Computed values

monoclinic Bi₃CuO₆ (P2/m, monoclinic)
functional: MGGAC
remark: doubtful
reciprocal of the direction-averaged inverse hole effective mass: 1.750 m_e

monoclinic ordered Mg₀.₂₅Cd₀.₇₅Te (Pc, monoclinic)
functional: vdW-DF-C09
remark: doubtful: it includes the strain energy of another functional's geometry
ΔEf: -0.43 eV/atom

La3CuSnS7 (P63)
functional: sX-LDA
computed min. direct gap: 2.809 eV

monoclinic C₂H₈CdI₂N₄Te₂ (P2₁/c, monoclinic)
functional: SevenNet-l3i5+D3(BJ) (machine-learned potential)
wavenumber of the lowest-lying optical phonon at the Brillouin zone centre (negative if imaginary): 14.34 cm^-1

wolframite TaInO₄
functional: LC-ωPBE
computed bandgap: 10.65 eV

hexagonal AgLaSb (P6₃/mmc, hexagonal)
functional: PET-OMat-S (machine-learned potential)
volume: 27.3 Å^3/atom

orthorhombic Pb₃AlPd₂ (Fmm2, orthorhombic)
functional: optPBE-vdW
volume: 23.0 Å^3/atom

cubic Cs₂PoI₆ (Fm-3m, cubic)
functional: PBEsol
remark: without LO-TO splitting
highest-frequency Γ mode without LO–TO splitting: 141 cm^-1

Rh10HfGe5 (Pm)
functional: r2SCAN+SOC
density of states N(E) averaged over approximately EF ± 0.4 eV: 0.456 states/eV per atom

tetragonal Al₆Cu (I4/mmm, tetragonal), -2.25% biaxial strain parallel to (001)
functional: r²SCAN
volume: 14.8 Å^3/atom

KMnBiCl6 (P312), spins alternating (10-11) planes
functional: HSEsol
total magnetic moment per atom: 0.00 μ_B/atom

Ca4As2ClI (R3m), R3m order with 10% unlike pairs
functional: PBEsol
density of states N(E) averaged over approximately EF ± 0.4 eV: 0.523 states/eV per atom
energy relative to the R-3m ordering with 40% unlike pairs: 252.4 meV atom⁻¹